Simulation summary

bixbyite indium oxide in Ia-3, substitutional Tc impurity at the In site, charge +3, spin 1/2, on the In site with 6 O at a mean 2.19 Å, about C2 symmetry, nucleus: In with 5 O at 2.12 to 2.18 Å, 3.49 Å from the atom with the most spin, mean of 2 alike by PBEsol on HSE06 geometries => e²Qq/h of ¹¹⁵In 221 MHz, Voronoi spin population of the atom 0.002 electrons